DFT results

PBEsol gives Si: silicon with 1 C and 2 N added, and 1 Si removed, structure 63ed24 an energy relative to the initial configuration of 1.61 eV. PBEsol gives HfO2: monoclinic HfO2 with 1 C and 2 N added, and 2 O removed, structure b21599 an energy relative to the initial configuration of -0.99 eV. PBEsol gives SiO2: α-quartz with 1 N and 3 H added, in charge state +1, structure fa051f an energy relative to the initial configuration of -1.23 eV. r2SCAN meta-GGA predicts that Al2O3: α-Al2O3 with 1 C, 1 N and 1 H added, and 1 Al removed, in charge state −1, structure df060c has an energy relative to the initial configuration of -8.85 eV.